Simulation summary

compound  space group  case  method  remark  result
one manganese atom on free-standing monolayer 1H-MoSe2 with oxygen in place of one selenium of the upper face  -  adsorbed from above, 81-atom sheet supercell  r2SCAN+rVV10  -  highest occupied eigenvalue aligned to the electrostatic vacuum potential on the atom's side -4.23 eV; LUMO energy relative to the vacuum level on the atom's side -3.99 eV
AuAl  P2_1/m, monoclinic  C interstitial, beta = 92°  r²SCAN  not checked against measurements; may depend on the cell's size  formation energy relative to the most stable C site in the extreme Au-rich limit, where a native defect has zero formation energy 0.09 eV; formation energy relative to the most stable C site in the extreme Al-rich limit, where a native defect has zero formation energy 1.06 eV; relative formation energy of C (most stable site = 0) at chemical potentials midway between the two limits 0.57 eV
unpassivated clean GaN(11-20) surface  -  reaction Mg (adatom) + Ga (top layer) → Mg (top layer) + Ga (adatom) (an adatom's exchange into the top layer), slab model with a 1.14 nm² lateral cell  RPBE//r2SCAN+rVV10  not checked against measurements  energy change of the reaction -0.86 eV
Li2MgPb  Fm-3m, cubic  relaxed using the r2SCAN functional  PBEsol + Boltzmann transport with a constant mean free path  not checked against measurements  transverse ordinary magnetoresistance Δρ/ρ0 (three-axis mean, B × mean free path = 100 T·nm) 1.4 %; transverse ordinary magnetoresistance Δρ/ρ0 (three-axis mean, B × mean free path = 1000 T·nm) 40 %; orbital magnetoresistance with field parallel to current (average of three axes, B times mean free path = 100 T nm) 0.94 %; orbital magnetoresistance with field parallel to current (average of three axes, B times mean free path = 1000 T nm) 14 %
Laves phase CsBi2  Fd-3m, cubic  relaxed using the r2SCAN functional  HSE  without dispersion, so weakly bound layers or chains may lie too far apart  Sharvin conductance per unit area through the (001) plane 0.477 ×10¹⁵ S/m²; Sharvin conductance per unit area through the (110) plane 0.485 ×10¹⁵ S/m²; Sharvin conductance per unit area through the (111) plane 0.434 ×10¹⁵ S/m²
La_Zr in the TiN(001)–m-ZrO2(010)–TiN(001) capacitor stack with 5.5 surplus O per nm²  -  interface #1, 10.8 Å from the electrode's outermost atomic layer, in the monoclinic phase of ZrO2, CN = 7 (O), 9.2×10¹³/cm²  LAK  one site in one model; not checked against measurements  formation energy E_form at the metal electrode's Fermi level (chemical potentials from dhcp La and hcp Zr) 1.85 eV
rearranged bare β-Ga2O3(010) after HBr adsorption to a coverage of 5.1 nm⁻²  -  removal of one surface atom as GaBr3(g), periodic surface cell, 1.37 nm² in area  rev-vdW-DF2//r2SCAN+rVV10  not checked against measurements; a rebuilt layer, which a real surface needn't reach; an upper bound  lowest removal energy found among the sites, with any ligands supplied by the surface 3.60 eV
4H-SiC  -  W on the Si site, most stable configuration of each charge state  DD-r2SCAN  not checked against measurements  Ω_rel for q = +1 with EF at the valence-band maximum 6.5 Å³; ΔV_rel (q = +1, EF = EC) 6.9 Å³; rate of change of the formation energy with equibiaxial tensile strain in (001), charge +1, Fermi level at the top of the valence band -247 meV/%; dE_f/dε for uniaxial stress ∥ [100] (ε > 0 in tension, q = +1, EF = E_VBM, min. over orientations) -107 meV/%; max ∂E_form/∂ε for [100] uniaxial stress, tension positive, maximum taken over orientations, charge state q = +1, εF = VBM -81 meV/%